Al2TeSe, freestanding sheet by PBEsol+D3(BJ) -> ionization potential 5.57 eV
Ge3Si3N8 (Imm2), applied [001]–[010] shear of +2.25% by HSE06@PBE -> calculated E_g (direct) 3.213 eV
TaVO5 (P21/m) by HSE06 hybrid DFT -> calculated E_g (direct) 3.222 eV
Ca3SiSe (Imma), -3% biaxial strain in the (001) plane, other dimensions held by MACE-MPA-0+D3(BJ) (machine-learned potential) -> lowest Γ-point phonon frequency excluding acoustic modes (imaginary reported as negative) -58.24 1/cm